Task: estimate the r2SCAN+rVV10 result for the band of the symmetric C-H stretch of CH3 bonded to N (2 modes per cell) at the reacting site after the step O-H* + SiMe2(NMe2)2 → O-SiMe(NMe2)2* + CH4 on amorphous SiO₂ with a surface OH density of 4.1 nm⁻² (cell covering 1.5 square nanometres) (remark: one small patch, and a learned potential made the glass; the product may have lower forms).
Answer: bond length averaged over the stretching bonds 1.098 Å and Cartesian harmonic force constant k coupling the two atoms along their bond 28.3 eV/Å²

Task: estimate the GGA-PBEsol result for the band of the Si-H stretch of SiH bonded to three Si (3 modes per cell) at the reacting site before the step SiHCl3(g) → SiHCl2* + Cl* (at two bonded surface atoms (bare Si and bare Si)) on otherwise hydrogen-covered silicon (110) face (cell covering 1.3 square nanometres).
Answer: bond length averaged over the stretching bonds 1.509 Å

Task: estimate the r2SCAN+rVV10 result for the band of the C-H stretch of CH3 bonded to N (the lower in wavenumber of 2 such; 2 modes per cell) at the reacting site after the step N-H* + SiMe3(NMe2) → N-SiMe2(NMe2)* + CH4 on β-Si₃N₄(0001) functionalized with NH₂ at 6.0/nm² and NH at 6.0/nm² (cell covering 1.5 square nanometres) (remark: the product may have lower forms).
Answer: bond length averaged over the stretching bonds 1.103 Å and Cartesian harmonic force constant k coupling the two atoms along their bond 26.8 eV/Å²

Q: What does rev-vdW-DF2 give for the band of the antisymmetric C-H stretch of CH3 bonded to N (the highest in wavenumber of 3 such; one mode per cell) at the reacting site after the step O-H* + Hf(NEtMe)4 → O-Hf(NEtMe)3* + HNEtMe on Ge(100)-2×1 saturated with one OH and one H per dimer (OH groups aligned on one side of the row) (cell covering 1.3 square nanometres) (remark: the product may have lower forms)?
A: The bond length averaged over the stretching bonds is 1.101 Å.